Computed values

We ran optB88-vdW//rev-vdW-DF2 on the reaction CH$_{3}$C(CH$_{2}$)CH$_{2}$* + O* → CH$_{3}$C(CH)CH$_{2}$* + OH* on the Mo(321) surface (remark: not checked against measurements) and found that its reaction energy for separately adsorbed reactants and products is 0.53 eV.